Ti2CoNiGe2 [Pmc21]
functional: PBEsol
remark: without LO-TO splitting
top optical phonon: 320 cm⁻¹

W2Se [C2/m], at the lattice parameters of Nb2Se
functional: OFR2
density of states within about 0.4 eV of the Fermi level: 0.563 states/eV per atom

ZrTiMo2Si2 [Pmn21]
functional: HSE06
calculated band gap: 0.00 eV

CoNi3 [P-6m2], (0001) in-plane biaxial strain of +1.5%, no out-of-plane cell relaxation
functional: N12
remark: doubtful: the average over energy may be far from the value at the Fermi level itself, and can even change the other way
density of states within about 0.2 eV of the Fermi level: 1.523 states/eV per atom

Y4S3O4 [Amm2], at 3 GPa
functional: r2SCAN
hole mass (harmonic mean over directions): 0.905 m_e

La2FeScSe6 [Fm-3m]
functional: MACE-MPA-0 (machine-learned potential)
energy of formation: -1.16 eV per atom

CmCl3 [P63/m]
functional: r2SCAN
lowest optical phonon at the zone centre (negative if imaginary): 63.61 cm⁻¹

Pd2Te [P63/mmc]
functional: r2SCAN+rVV10
remark: doubtful: it includes the strain energy of another functional's geometry
energy of formation: -0.25 eV per atom

Fe3Se4 [P63/m]
functional: PBEsol
density: 6.666 g/cm³
mean distance to the nearest neighbour: 2.364 Å
lattice constant a: 8.797 Å
lattice constant c: 3.594 Å
mean distance from the Fe site to its 6 nearest neighbours: 2.425 Å
measured: Fe3Se4 (monoclinic, pseudo NiAs type, C2/m): density 6.52 g/cm³ (powder, 293 K, X-ray density from cell, neutron diffraction)

Pb4CdS3Se2 [I4/mmm]
functional: MACE-MPA-0 (machine-learned potential)
volume: 27.7 Å³ per atom

Na2LiCoH6 [P-3m1]
functional: LDA
energy of formation: -0.42 eV per atom

cyclododecasulfur (elemental sulfur), -3% biaxial strain parallel to (001)
functional: r2SCAN+D3(BJ)
longest distance from S to its first shell of neighbours: 2.051 Å
strain normal to the (001) plane: 1.955 %

K5H4Br [R-3m]
functional: LDA
remark: doubtful
hole mass (harmonic mean over directions): 1.224 m_e

CaAlF6 [Fm-3m]
functional: PBEsol
energy of formation: -3.14 eV per atom

WMo2IrO8 [P2/m]
functional: PBEsol+DMFT
largest lasting moment of a d shell in the paramagnet: 0.491 μB
largest instantaneous moment of a d shell: 1.707 μB
mass enhancement of the quasiparticles: 1.510

zirconium monogermanide (ZrGe) [P63/mmc], initially NiAs-type
functional: LAK
calculated band gap: 0.00 eV
measured: ZrGe (Pnma): band gap 0 eV (metallic, no gap)

In3AlP3As [P3m1], -2.25% biaxial strain parallel to (0001)
functional: PET-MAD-S 1.6+D3(BJ) (machine-learned potential)
volume: 23.8 Å³ per atom

OsCl2F6 [R-3]
functional: rev-vdW-DF2
energy of formation: -1.37 eV per atom

Sr2Ag2CoO2Se2 [I4/mmm]
functional: r2SCAN
transverse speed of sound in a polycrystal: 2.449 km/s
elastic Debye temperature: 308.7 K

La3FeAl2O9 [Cmmm], [010] axis strained uniaxially by -0.8%
functional: r2SCAN
largest spin moment on one atom: 4.124 μB
energy relative to the unstrained cell: 0.804 meV/atom
uniaxial stress, positive in tension: -2.644 GPa

Pb4HfZr3S12 [Pm]
functional: HSE06
mean distance from the Pb site to its 4 nearest neighbours: 2.861 Å

CH7N7O4 [Pc], P = 2 GPa
functional: LDA
mean electron mass: 4.17 electron masses

ordered SnS1.5Se0.5 [P3m1], +1% biaxial strain parallel to (0001)
functional: r2SCAN+D3(BJ)
hole mass (harmonic mean over directions): 0.545 m_e
energy relative to the unstrained cell: 2.094 meV/atom
mean in-plane stress, positive in tension: 1.463 GPa

Ni5In2 [Cccm], +3% biaxial strain in the (001) plane, other dimensions held
functional: HSE06
density of states within about 0.4 eV of the Fermi level: 0.492 states/eV per atom
energy relative to the unstrained cell: 23.46 meV/atom
mean in-plane stress, positive in tension: 8.579 GPa